Compound  Symmetry  Case  Functional  Remark  Result
amorphous phase of In-Ga-Zn-O with 1:1:4 cation stoichiometry  -  O atom (bonded to 1 In and 2 Zn; 2.98 Å from the defect) at interstitial H (charge +1; as a hydroxyl; nearest metals Zn at 2.5 Å, Zn at 2.5 Å, Zn at 2.6 Å, Zn at 2.7 Å and Ga at 3.2 Å)  HSE06 on r2SCAN geometries  such values missed their lab check; a learned potential made the glass  C_Q(¹⁷O) -3.48 MHz
LuRu3B2  P6/mmm  -  r²SCAN  not checked against measurements; the lattice has imaginary phonons at 295 K in one or more functionals  Lu-s fraction of the projected DOS at the Fermi energy 1 %; Lu-d fraction of the projected DOS at the Fermi energy 4 %; Ru-s fraction of the projected DOS at the Fermi energy 1 %; Ru-p fraction of the projected DOS at the Fermi energy 2 %; Ru-d fraction of the projected DOS at the Fermi energy 86 %; B-p fraction of the projected DOS at the Fermi energy 7 %
reaction Sc(acac)3* → Sc(CH3C(O)CHC(CH2)O)(acac)2* + H* on Al/Sc-terminated Al3Sc(111)  -  acac: acetylacetonate  harmonic transition-state theory on rev-vdW-DF2  this method missed its lab check on barriers  log₁₀ of the forward rate constant k_f (s⁻¹) at 200 °C 5.9; log₁₀ of the forward rate constant k_f (s⁻¹) at 300 °C 6.9; log₁₀ of the forward rate constant k_f (s⁻¹) at 400 °C 7.6; log10 of the reverse rate constant in s⁻¹ at 300 °C, per site at unit coverages 4.9; log10 of the reactive sticking probability at 300 °C 0.0
amorphous In-Zn mixed oxide with a molar In-to-Zn ratio of 5:1  -  O atom (bonded to 4 In; 2.66 Å from the defect) at interstitial H (charge -1; as a hydroxyl; nearest metals In at 2.5 Å, In at 2.6 Å, In at 2.6 Å, In at 2.7 Å and In at 3.0 Å)  r²SCAN  not checked against measurements; a learned potential made the glass; it may ionize in a larger cell; metals trap two of the electrons, and in HSE06 such forms are almost never as stable as charge +1; includes a lasting rearrangement of the glass; without the cell's charged background, about 0.2 eV higher per unit of positive charge; with the core hole its sign may differ  initial-state O 1s core-level binding energy shift relative to the O average in the defect-free film -0.47 eV; initial-state O 1s core-level binding energy shift relative to the same atom in the defect-free structure -0.06 eV
transition state of the gas-phase ligand exchange Pt(MeCp)(CH3)3 + SiH3N(CH3)2 → Pt(N(CH3)2)(MeCp)(CH3)2 + SiH3CH3  -  singlet pathway  ωB97X-D3(BJ)  -  Pt-C distance (breaking bond) 2.25 Å; Mayer bond order of the breaking Pt–C bond 0.43; Si-N distance (breaking bond) 1.94 Å; Mayer bond order of the breaking Si–N bond 0.64; r_Pt–N (forming bond) 2.13 Å; MBO(Pt···N) for the bond being formed 0.37
CoSi2(111) (bare, Si-Co-Si termination)  -  C atom (bonded to 2 H, N and C; one of 4 alike) of intact adsorbed Hf(NEtMe)4, adsorbate coverage of 0.91 per nm²  r2SCAN ΔSCF on r2SCAN+rVV10 geometries  not checked against measurements  initial-state part of the C 1s shift (relative to C bonded to 2 H, N and C in gaseous Hf(NEtMe)4, after adding the adsorbate-free surface's work function) 2.02 eV
bare a-InGaZnO4  -  surface Zn atom (bonded to 3 O, and to O of the adsorbate; 1.6 Å below the adsorbate-free surface's top heavy atom) beside intact adsorbed W(CO)6, adsorbate coverage of 0.86 per nm²  HSE06 ΔSCF on r2SCAN+rVV10 geometries  its lab check passed, but had no case like this; one small patch, and a learned potential made the glass; a bond of the surface opens  Zn 2p3/2 binding energy shift relative to the substrate peak 0.31 eV
clean AlN(11-20) surface  -  reaction Ge (adatom) + Al (top layer) → Ge (top layer) + Al (adatom) (an adatom's exchange into the top layer), cell cross-section 1.07 nm² parallel to the surface  RPBE//r2SCAN+rVV10  not checked against measurements; a higher saddle may lie on the way  reaction barrier 2.50 eV; activation energy of the reverse reaction 1.35 eV
amorphous Al2O3 surface bearing 7.2 OH groups per nm²  -  reaction O-H* + MoCl5 → O-MoCl4* + HCl at a full inhibitor layer of (dimethylamino)dimethyl(octyl)silane (bound by SiMe2(nOct)(NMe2) + H* → SiC10H23* + C2H7N; 2.7 per nm²), less one molecule per cell,, cell footprint 1.11 nm²  rev-vdW-DF2//r2SCAN+rVV10  not checked against measurements; energies may be too low, as the slab itself rearranged; one patch of a glass that a learned potential made; the slab has a lower form  apparent barrier (transition state vs. separated reactants) 0.17 eV; activation barrier relative to the adsorbed state 0.92 eV; E_TS(inhibited) − E_TS(uninhibited), each at its best site 1.18 eV; ΔE_rxn (separated reactants → adsorbed products) -0.48 eV; overall reaction energy, separated reactants to separated products -0.67 eV
β-trisilicon tetranitride  -  substitutional Sc impurity at the Si site (ScSi), total magnetic moment 1 μB for q = 0 and 0 μB for q = -1  r²SCAN  from an extrapolated curve; such values missed their lab check  Franck–Condon relaxation energy in charge state 0 after a vertical transition from charge state -1 0.41 eV; dimensionless Huang–Rhys coupling constant S for the defect relaxing in charge state 0 from its charge -1 geometry 6.5
gaseous TaHCl⁻  -  triplet, anion of: chlorohydridotantalum  ωB97X-D3(BJ)  a ground state's spin is unsure  zero-point energy E_ZP 0.133 eV
gas-phase reaction SiCl3(NiPr2) → SiHCl3 + iPrN=CMe2  -  -  CCSD(T)//PBE0-D3(BJ)  not checked against measurements  enthalpy of reaction at 298 K 137.8 kJ/mol